First-principles data

- intermetallic Co<sub>2</sub>PtPd (P4/mmm), uniaxial strain ε = -0.5% along [001]: DFT (LDA) mean atomic volume 12 Å^3/atom
- WTaCo8Al2 (P3m1): hybrid DFT (HSE06) magnetic moment 1.2 Bohr magnetons per atom
- CuBeSe2 (I-42d), -0.5% uniaxial strain along [110]: DFT (r2SCAN) density of states N(E) averaged over approximately E<sub>F</sub> ± 0.2 eV 0.678 states/eV per atom, strain-induced change in total energy 0.155 meV/atom, applied uniaxial stress (σ > 0 for tension) -0.348 GPa
- monoclinic AgSeO2F (No. 11): SevenNet-0 (machine-learned potential) ΔE<sub>f</sub> -0.9 eV per atom